crystal & space group & case & functional & result & lab value \\
\hline
Ca3Y5Al4 & P4/mmm & - & DFT (r2SCAN) & total magnetic moment per atom 0.0 μB/atom & - \\
NaLiTeO4 & P2/m & - & DFT (r2SCAN) & total magnetic moment per atom 0.0 μB/atom & - \\
monoclinic GaSe & C2/m & - & hybrid DFT (HSE06) & theoretical smallest direct band-gap energy E$_g$,dir 2.28 eV & GaSe (phase not stated): smallest direct gap 2.0 eV (single crystal, 298 K, E0 reflection peak at zone centre, same for both polarizations) \\
rock-salt AgO & - & wavelength: 633, thickness: 10 & DFT (r2SCAN) & lowest plasma energy ħω_p over all polarisations 6.78 eV; spectral width of the transparent region above the lowest plasmon frequency 0.01 eV; spectral reflectance at 633 nm 94 %; plasmonic FOM (−Re ε/Im ε) at 633 nm 9.22; CIELAB L* 96; red–green coordinate a* -7 & - \\